Computed values

1. La2MoN2O2 (P-6m2, no. 187): MACE-MPA-0 (machine-learned potential) mean atomic volume 16.3 Å³/atom
2. PtNi3Si4 (Cmc21), -1.6% uniaxial strain along [010]: WC D(E) averaged from about 0.4 eV below to about 0.4 eV above EF 0.273 states/eV per atom, energy relative to the unstrained structure 1.657 meV/atom, tension-positive uniaxial stress -2.732 GPa
3. B2PN, 2D slab, uniaxial ε = +0.8% along the shortest lattice translation: HSE06 hybrid DFT calculated energy band gap 2.86 eV
4. TiMo2ReS8 (Imm2): optB88-vdW mean atomic volume 18.2 Å³/atom